crystal & space group & experiment & theory & elastic stiffness coefficient c$_{33}$ [GPa] & elastic stiffness coefficient c$_{44}$ [GPa] & ν (Hill average) & longitudinal wave speed c$_{L}$ in a polycrystal [km s⁻¹] & polycrystalline shear wave velocity [km s⁻¹] & Debye temperature Θ$_{D}$ from the average sound velocity [K] \\
\hline
hexagonal La2O3 & P-3m1 & Debye temperature 433 K & PBE & 129.3 & 56.19 & 0.354 & 5.005 & 2.380 & 312.0 \\